Compound	Symmetry	Case	Theory	Remark	Result
GdCuAl$_4$Ge$_2$	R$\bar{3}$m	in the unit cell of GdAuAl$_4$Ge$_2$	HSE06	-	density of states within about 0.2 eV of the Fermi level 0.149 states/eV per atom; spin polarisation near the Fermi level 6.46 %; largest spin moment on one atom 7.120 μB
NbCrIr$_6$	P4/mmm	-	EV93	-	density of states within about 0.2 eV of the Fermi level 0.663 states/eV per atom; spin polarisation near the Fermi level 37.84 %; largest spin moment on one atom 2.028 μB
AsTe	Fm$\bar{3}$m	uniaxial [001] strain of -0.5%	r2SCAN	-	density of states within about 0.2 eV of the Fermi level 0.478 states/eV per atom; mean Fermi velocity 15.93 10⁵ m/s; energy relative to the unstrained cell 0.244 meV/atom; uniaxial stress, positive in tension -0.665 GPa
Mo$_2$GaC MAX phase	-	uniaxial [0001] strain of -0.8%	r2SCAN	-	density of states within about 0.2 eV of the Fermi level 0.536 states/eV per atom; energy relative to the unstrained cell 0.256 meV/atom; uniaxial stress, positive in tension -1.087 GPa
TiMo$_3$	R$\bar{3}$m	-1.5% biaxial strain parallel to (11$\bar{2}$0)	PBEsol	-	density of states within about 0.2 eV of the Fermi level 0.807 states/eV per atom; mean Fermi velocity 5.281 10⁵ m/s; energy relative to the unstrained cell 8.287 meV/atom; mean in-plane stress, positive in tension -5.603 GPa
Ti$_2$WHf$_3$	P4/mmm	-	LDA	-	density of states within about 0.2 eV of the Fermi level 1.903 states/eV per atom
MnAl$_6$Ge$_2$	P$\bar{6}$2m	-	LDA	-	density of states within about 0.2 eV of the Fermi level 0.380 states/eV per atom
Sb3AsSeS2	Cm	-	optB88-vdW	doubtful	density of states within about 0.2 eV of the Fermi level 0.138 states/eV per atom